According to r²SCAN, Au6HfSc5 (space group Immm) has an interband ε2 (3 eV) of 8.3 and an interband ε2 (5 eV) of 7.8. According to r2SCAN+rVV10, KPaS2 (space group R-3m) has an interband ε2 (3 eV) of 0.76 and an interband ε2 (5 eV) of 6.4. According to r²SCAN, Sn2AuPdBa (space group P4/nmm) has an interband ε2 (0.5 eV) of 33, an interband ε2 (0.75 eV) of 34, an interband ε2 (1 eV) of 38, an interband ε2 (1.25 eV) of 36, an interband ε2 (1.5 eV) of 17 and an interband ε2 (2 eV) of 13. At the r²SCAN level, Sc3N2 (space group R-3m) shows an interband ε2 (3 eV) of 4.6 and an interband ε2 (5 eV) of 7.0. According to r²SCAN, Sn4PdSc (space group I4/mcm) has an interband ε2 (0.5 eV) of 55, an interband ε2 (0.75 eV) of 69, an interband ε2 (1 eV) of 48, an interband ε2 (1.25 eV) of 40, an interband ε2 (1.5 eV) of 37 and an interband ε2 (2 eV) of 22. At the r²SCAN level, RhLuPo (space group F-43m) shows an interband ε2 (3 eV) of 14 and an interband ε2 (5 eV) of 11. At the r²SCAN level, Zn3Pt2Ba (space group Cmcm) shows an interband ε2 (0.5 eV) of 65, an interband ε2 (0.75 eV) of 64, an interband ε2 (1 eV) of 34, an interband ε2 (1.25 eV) of 25, an interband ε2 (1.5 eV) of 22 and an interband ε2 (2 eV) of 17. According to r²SCAN, Sc6SnAs3P2 (space group C2/m) has an interband ε2 (3 eV) of 12 and an interband ε2 (5 eV) of 8.0. At the r2SCAN+rVV10 level, Bi2InCs2 (space group C2/m) shows an interband ε2 (0.5 eV) of 6.5, an interband ε2 (0.75 eV) of 5.0, an interband ε2 (1 eV) of 5.1, an interband ε2 (1.25 eV) of 7.2, an interband ε2 (1.5 eV) of 8.1 and an interband ε2 (2 eV) of 9.1. According to r²SCAN, BaCu2Sn (space group P63/mmc) has an interband ε2 (0.5 eV) of 23, an interband ε2 (0.75 eV) of 19, an interband ε2 (1 eV) of 20, an interband ε2 (1.25 eV) of 20, an interband ε2 (1.5 eV) of 17 and an interband ε2 (2 eV) of 12. At the r²SCAN level, Pt3PdCa2As4 (space group P-4m2) shows an interband ε2 (3 eV) of 8.4 and an interband ε2 (5 eV) of 6.7. According to r²SCAN, Zn7Ga3 (space group C2/m) has an interband ε2 (3 eV) of 16 and an interband ε2 (5 eV) of 2.1. At the r²SCAN level, Rh2La3B2N3 (space group I4/mmm) shows an interband ε2 (3 eV) of 11 and an interband ε2 (5 eV) of 6.3. According to r²SCAN, Ir5B4 (space group P63/mmc) has an interband ε2 (0.5 eV) of 59, an interband ε2 (0.75 eV) of 65, an interband ε2 (1 eV) of 33, an interband ε2 (1.25 eV) of 25, an interband ε2 (1.5 eV) of 24 and an interband ε2 (2 eV) of 15. According to r2SCAN+rVV10, AgY6Te5 (space group C2/m) has an interband ε2 (0.5 eV) of 38, an interband ε2 (0.75 eV) of 33, an interband ε2 (1 eV) of 27, an interband ε2 (1.25 eV) of 17, an interband ε2 (1.5 eV) of 12 and an interband ε2 (2 eV) of 6.7. According to r²SCAN, AlZnSc2 (space group Fm-3m) has an interband ε2 (0.5 eV) of 24, an interband ε2 (0.75 eV) of 5.0, an interband ε2 (1 eV) of 8.0, an interband ε2 (1.25 eV) of 16, an interband ε2 (1.5 eV) of 35 and an interband ε2 (2 eV) of 25. At the r²SCAN level, Nb3ZrCa4N8 (space group R-3m) shows an interband ε2 (0.5 eV) of 13, an interband ε2 (0.75 eV) of 3.7, an interband ε2 (1 eV) of 1.7, an interband ε2 (1.25 eV) of 1.1, an interband ε2 (1.5 eV) of 0.82 and an interband ε2 (2 eV) of 0.83. According to r2SCAN+rVV10, Bi3Ba2Sb2 (space group C2/m) has an interband ε2 (0.5 eV) of 31, an interband ε2 (0.75 eV) of 36, an interband ε2 (1 eV) of 24, an interband ε2 (1.25 eV) of 21, an interband ε2 (1.5 eV) of 24 and an interband ε2 (2 eV) of 19. According to r²SCAN, AlCaGe (space group Pnma) has an interband ε2 (0.5 eV) of 27, an interband ε2 (0.75 eV) of 26, an interband ε2 (1 eV) of 25, an interband ε2 (1.25 eV) of 20, an interband ε2 (1.5 eV) of 17 and an interband ε2 (2 eV) of 16. According to r²SCAN, Mg4In10Ga (space group I4/m) has an interband ε2 (3 eV) of 7.8 and an interband ε2 (5 eV) of 2.0. According to r²SCAN, LaCu2GaP (space group I4mm) has an interband ε2 (3 eV) of 13 and an interband ε2 (5 eV) of 8.9. According to r²SCAN, Ga2Pt2Rh (space group P-3m1) has an interband ε2 (0.5 eV) of 28, an interband ε2 (0.75 eV) of 21, an interband ε2 (1 eV) of 24, an interband ε2 (1.25 eV) of 27, an interband ε2 (1.5 eV) of 27 and an interband ε2 (2 eV) of 20. At the r²SCAN level, SnRh3LaB (space group Cmcm) shows an interband ε2 (0.5 eV) of 26, an interband ε2 (0.75 eV) of 32, an interband ε2 (1 eV) of 29, an interband ε2 (1.25 eV) of 28, an interband ε2 (1.5 eV) of 25 and an interband ε2 (2 eV) of 19. According to r²SCAN, Mn4WNb3 (space group Pmmm) has an interband ε2 (3 eV) of 29 and an interband ε2 (5 eV) of 19.